First-principles data

| formula | space group | case | functional | remark | result |
|---|---|---|---|---|---|
| SiH₂CH₃* → CH₃* + SiH₂* on Si-terminated NiSi₂(111) | - | - | r²SCAN+rVV10//rev-vdW-DF2 | not checked against measurements | energy of reaction with all species adsorbed separately -0.16 eV |
| B-Gd co-doped wurtzite AlN with 12.5% B and 12.5% Gd on the cation sites | - | relaxed lattice parameters and positions (zero stress), one Al₃₆B₆Gd₆N₄₈ SQS, no configurational averaging | r²SCAN+rVV10 | - | ECN of N 2.9; mean interatomic distance from N to its bonded neighbors 1.794 Å |
| O-site vacancy in amorphous quaternary In–Ga–Zn–O, In:Ga:Zn = 2:1:2 | - | sample #7 (161 atoms), Fermi level at the CBM, relative to ½O₂ | DD-PBE0 | a learned potential made the glass; not checked against measurements; the highest saddle's energy is only estimated | formation plus migration energy for long-range diffusion, from the lowest-energy site, charge state +2 3.83 eV |
| polar orthorhombic (Pca21) HfO2 with Si on 6.25% of the cation sites | - | (111) film at -2% biaxial strain, one quasi-random Hf30Si2O64 cell, single domain, axis 1 the long one and 3 along the polarization as counted from fluorite | DFT (r2SCAN) | not checked against measurements | piezoelectric tensor element e33 -2.07 C m⁻²; piezoelectric tensor element e31 -2.45 C m⁻²; piezoelectric tensor element e32 -1.83 C m⁻²; piezoelectric tensor element e15 -0.50 C m⁻²; piezoelectric tensor element e24 0.81 C m⁻² |
| the gas-phase dissociative electron attachment e⁻ + ZnMe(NEtMe) → Zn(NEtMe)⁻ + CH3 | - | - | PBE0-D3(BJ)//ωB97X-D3(BJ) | not checked against measurements | E_th (thermochemical, 0 K) 1.86 eV |
| interstitial Cl in amorphous Ga2O3 | - | charge -1, as a chloride ion, with Cl bonded to Ga at 2.38 Å, Ga at 2.54 Å | DFT (r2SCAN) | a learned potential made the glass | largest harmonic vibrational wavenumber with only the defect atoms free to move 268 cm^-1; atoms-in-molecules (AIM) charge on that chlorine atom -0.66 e |
| cubic Y₂O₃ | Ia3̄ | hydrogen in an interstitial position (Hᵢ), charge state +1, C1 symmetry | RPBE at r²SCAN's lattice | - | length of the defect's H-O bond 0.999 Å; H...O separation between the hydrogen of the defect and the closest acceptor it points towards 1.857 Å |
| SiO₂ (amorphous, low density) | - | one CO2 molecule, permeation bottleneck of one glass cell, within a ring comprising 12 silicon and 12 oxygen atoms, nearest atom of the undisturbed matrix 2.91 Å from the centre, shortest contact 2.93 Å, O to O | r²SCAN on r²SCAN+rVV10 geometries | not checked against measurements; the glass is a bond-switching model; one of the path's saddles is unconfirmed, so the barrier may be too low; the top is approximate, as no saddle converged | energy barrier for permeation from the gas phase to the highest saddle point on the most favourable path through the glass -0.08 eV; diffusion barrier (highest point on the lowest-barrier path through the glass, relative to the lowest-energy site) 0.11 eV |
| InGaZnO4 | P2/m | interstitial F next to interstitial F, Ga and Zn ordered in rows, charge -2, on the O site with 2 Ga at 1.90 Å and 2 Zn at 1.99 to 2.34 Å, atom: F with 2 Ga at 1.91 to 1.96 Å, 1 Zn at 2.23 Å and 3 O at 2.41 to 2.46 Å, part of the defect | HSE06 ΔSCF on r²SCAN geometries | such values missed their lab check, which had only other elements | F 1s core-level binding energy shift relative to substitutional F on the O site in charge state +1 -1.92 eV |
| Ni_Rh in RhSi(011) (structure type MnP, Si termination, depth 3.3 Å) | - | axes chosen so that b < a < c | rev-vdW-DF2 | this method missed its lab check on pure metals | substitution energy relative to bulk Rh and ferromagnetic bulk Ni 0.59 eV |
| gas-phase reaction Si(OiPr)4 + HF → SiF(OiPr)3 + iPrOH | - | - | transition-state theory on ωB97M-V//PBE0-D3(BJ) | not checked against measurements; the barrier from the reactants' complex may be much higher | log10(k′/s⁻¹), with k′ the pseudo-first-order rate constant at 100 Pa co-reactant and 200 °C -3.1; log10(k′/s⁻¹), with k′ the pseudo-first-order rate constant at 100 Pa co-reactant and 300 °C -2.1; log10(k′/s⁻¹), with k′ the pseudo-first-order rate constant at 100 Pa co-reactant and 400 °C -1.4 |
| the aqueous cleavage of the Ge-H bond of GeH2(GeH3)-H (a cluster model of germanium) by OH⁻ | - | 3 further explicit waters, etchant at 1 mol/L, an alternative to the lowest path found, direct path with no adduct | PBE0-D3(BJ)/SMD//B3LYP-D4 | this method missed its lab check; ωB97M-V's barriers for Ge and SiGe are far above those from measured etch rates | ΔG‡(25 °C, largest rise from reactants or any earlier minimum) 133.2 kJ mol⁻¹ |